ordered Mg₀.₇₅Cd₀.₂₅O (Pm-3m) was studied in GGA-PBE, where its calculated band gap Eg equals 1.19 eV.

Al5InGa2N6As2 (Imm2) was studied in r2SCAN+rVV10 (remark: doubtful: the k-mesh, or the interpolation on it, may be too coarse), where its electronic DOS in a window of about ±0.4 eV centered on the Fermi energy equals 0.069 states/eV per atom.

1T-Nb2CS2 (P-3m1) was studied in DFT-LDA, where its calculated band gap Eg equals 0.00 eV. In experiments on Nb2CS2 (MXene), the band gap is 0 eV (a metal, no gap).

Within rev-vdW-DF2, a two-dimensional crystal of α-tin monoxide (P4/nmm) (4 layers) is found to have an IP of 4.45 eV. Experiment gives SnO (P4/nmm) an ionisation energy of 4.65 eV (film, p-type, measured in air, photoelectron spectroscopy in air).